Calculated properties

Q: What does r2SCAN+D4 give for hexagonal HfTe2 (hafnium ditelluride) (space group P6_3mc)?
A: The sliding barrier ΔE_slide is 1.05 meV/Å² and the sliding barrier ΔE_slide (larger value if there are two inequivalent gaps) is 1.05 meV/Å².

Task: estimate the optB86b-vdW result for rhombohedral InSiS (space group R-3m).
Answer: sliding barrier ΔE_slide 1.60 meV/Å² and sliding barrier ΔE_slide (larger value if there are two inequivalent gaps) 1.60 meV/Å²

Q: What does r2SCAN+D4 give for Bi2Te3 (space group P63mc)?
A: The sliding barrier ΔE_slide is 1.58 meV/Å² and the sliding barrier ΔE_slide (larger value if there are two inequivalent gaps) is 1.58 meV/Å².

Task: estimate the r2SCAN+rVV10 result for orthorhombic Ta3MoS8 (space group Ama2).
Answer: sliding barrier ΔE_slide 0.13 meV/Å² and sliding barrier ΔE_slide (larger value if there are two inequivalent gaps) 0.13 meV/Å²

Task: estimate the r2SCAN+D4 result for orthorhombic GaAl2Te3 (space group Cmc2_1).
Answer: sliding barrier ΔE_slide 0.90 meV/Å²

Task: estimate the r2SCAN+rVV10 result for trigonal Sb2Te3 (antimony(III) telluride) (space group P-3c1).
Answer: sliding barrier ΔE_slide 1.00 meV/Å² and sliding barrier ΔE_slide (larger value if there are two inequivalent gaps) 1.00 meV/Å²

Q: What does r2SCAN+rVV10 give for tetragonal Ni5SbTe2 (space group I4/mmm)?
A: The sliding barrier ΔE_slide is 10.67 meV/Å² and the sliding barrier ΔE_slide (larger value if there are two inequivalent gaps) is 10.67 meV/Å².

Task: estimate the r2SCAN+rVV10 result for monoclinic Ba6SnO2 (space group C2/m).
Answer: sliding barrier ΔE_slide 5.77 meV/Å² and sliding barrier ΔE_slide (larger value if there are two inequivalent gaps) 5.77 meV/Å²

Task: estimate the vdW-DF3-opt2 result for trigonal Bi2Se3 (bismuth(III) selenide) (space group P-3c1).
Answer: sliding barrier ΔE_slide 0.86 meV/Å² and sliding barrier ΔE_slide (larger value if there are two inequivalent gaps) 0.86 meV/Å²

Q: What does r2SCAN+rVV10 give for trigonal CsTlBaPt2Ir4B7N7Te12 (space group P3)?
A: The sliding barrier ΔE_slide is 0.52 meV/Å².

Task: estimate the vdW-DF-cx result for 3R-tantalum disulfide.
Answer: sliding barrier ΔE_slide 1.66 meV/Å² and sliding barrier ΔE_slide (larger value if there are two inequivalent gaps) 1.66 meV/Å²